Simulation summary

CeZnCuO₄ in No. 107 was studied in DFT-r2SCAN, where its formation energy equals -2.06 eV/atom.
Within PET-MAD-S 1.6 (machine-learned potential), YIn4N5 in I4/m (-0.75% biaxial strain in the (001) plane) is found to have a total energy per atom referenced to zero strain of 1.440 meV/atom and an average in-plane stress (tensile positive) of -2.382 GPa.
ordered Ge₁.₅Si₁.₅N₄ in No. 174 (under uniaxial strain of +3% in the [11̄00] direction, other dimensions fixed) was studied in DFT-PBE, where its calculated electronic band gap equals 2.72 eV.
Within DFT-PBE, Ba₃HfSn₂O₉ in No. 123 is found to have a ρ of 7.302 g/cm^3, an average nearest-neighbour interatomic distance of 2.266 Å, a lattice constant a of 4.199 Å, a c of 12.54 Å and an average distance from the Sn site to its 5 nearest neighbors of 2.095 Å.
Within PBE+D3(BJ), WMoS3Se in Cm (-3% biaxial strain in the (100) plane, other dimensions held) is found to have a harmonic mean of the directional hole effective masses of 0.906 m_e, a total energy per atom referenced to zero strain of 30.61 meV/atom and an average in-plane stress (tensile positive) of -9.508 GPa.
Within GFN1-xTB (tight binding), ordered Ga₀.₂₅Al₀.₇₅P₀.₇₅As₀.₂₅ in No. 160 (+3% [0001] uniaxial strain) is found to have a volume per atom of 22.1 Å^3/atom.
Ti2MoNbRu4 in Pmmm was studied in DFT-PBE, where its lattice constant a equals 3.039 Å, its cell length b equals 6.069 Å, its c equals 6.503 Å, its ρ equals 9.537 g/cm^3, its average nearest-neighbour interatomic distance equals 2.659 Å and its shortest Nb nearest-neighbour distance equals 2.766 Å.
ordered Mg₀.₅Hg₀.₅S in No. 160 was studied in vdW-DF-cx, where its formation energy equals -0.96 eV/atom.